[GGA-PBE] Li3AgO3 (P4_2/mnm, tetragonal): low-frequency dielectric constant = 13
[PBE+D3(BJ)] Mo2Se3Te (P3m1, trigonal), -1.5% strain applied along the [0001] axis (remark: doubtful): low-frequency dielectric constant = 17
[GGA-PBEsol] LaCuOS (P4/nmm, tetragonal): low-frequency dielectric constant = 21
[GGA-PBEsol] rutile TiO2 (P4_2/mnm, tetragonal) (remark: doubtful): low-frequency dielectric constant = 441; vs lab value: static permittivity = 90 (rutile, microwave substrate)
[PBE+D3(BJ)] KH2N (P4_2/ncm, tetragonal): low-frequency dielectric constant = 10
[r²SCAN] cubic perovskite KZnF3 (Pm-3m), -2.4% uniaxial strain along [001]: low-frequency dielectric constant = 8; vs lab value: unstrained KZnF3 (Pm-3m): static permittivity = 8.85
[GGA-PBEsol] BaFCl (P4/nmm, tetragonal), -1.5% (100) biaxial strain: low-frequency dielectric constant = 9
[GGA-PBEsol] ZrSiC2 (R3m, rhombohedral) (remark: doubtful): low-frequency dielectric constant = 21